Computed values

We ran r²SCAN on SrGePN3 (C2) and found that its average volume per atom is 13.5 Å^3/atom.

When CrGe2P6 (P-1, No. 2) (no spin) is calculated with r²SCAN+rVV10, the ΔE_f is -0.11 eV atom⁻¹.

We ran r²SCAN on TiMoSi2 (P4/mbm, No. 127) and found that its magnetic moment per atom is 0.00 μB/atom.

We ran r²SCAN on a (1 0 7) slab of Co2Be (I4/mmm, No. 139) and found that its WF is 4.51 eV.

When Ti4CO2 (C2/c, No. 15) is calculated with r²SCAN+rVV10, the ΔE_f is -1.96 eV atom⁻¹.

When Ta5Ge (P2/m, No. 10) is calculated with r²SCAN, the D_calc is 15.40 g/cm3, the decomposition energy ΔE_d (compound minus competing phases) is 73 meV atom⁻¹, the atomisation energy per atom is 7.43 eV atom⁻¹ and the DOS(E_F) is 0.74 per eV per atom.

When Ca2VMoN4 (P63/mmc) (double counting: fixed, bands: r2scan, kelvin: 600) is calculated with r²SCAN+DMFT at 600 K with a fixed double counting, paramagnetic, the charge gap of the paramagnetic DMFT solution is 0.0 eV, the DMFT mass enhancement is 1.50, the Sommerfeld coefficient γ per formula unit from DMFT is 13.8 mJ/(mol K²), the maximum single-axis long-lived local moment of the paramagnetic phase from DMFT is 0.49 μB and the largest instantaneous local magnetic moment along one axis from DMFT is 1.69 μB.

When ZrTi2C (P-3m1) is calculated with r²SCAN, the ΔE_f is -0.51 eV atom⁻¹.